First-principles data

NiSi [#59]
functional: GGA-PBEsol
average DOS within approximately ±0.2 eV of the Fermi level: 0.271 states/eV per atom
⟨vF⟩: 5.745 10⁵ m/s